{"formula": "MgO2V", "sg": "C2/m", "xc": "r²SCANh", "largest atomic moment [μB]": 2.13, "magnetisation [T]": 0.00}
{"formula": "Ba3Fe2O8", "sg": "C2/m", "xc": "r2SCAN", "largest atomic moment [μB]": 2.05, "magnetisation [T]": 0.00, "lead of parallel spins over the best other order [meV per magnetic atom]": -4}